We ran r2SCAN on LaY2Pd2AgIn3 (Amm2, No. 38) and found that its absorption cross section per unit volume of a small sphere in water from 400 to 700 nm is 17 μm²/μm³ and its absorption cross section per unit volume of a small sphere in water from 700 to 1350 nm is 4.8 μm²/μm³.

When Sc3Ag2Au (P4/mmm) is calculated with r2SCAN, the g(EF) is 0.64 per eV per atom.

We ran r2SCAN on Sc2InGe (P21/m, No. 11) and found that its formation enthalpy is -0.7 eV per atom.

We ran r2SCAN on Nb12In3Al (Pmmm, No. 47) and found that its g(EF) is 1.39 per eV per atom.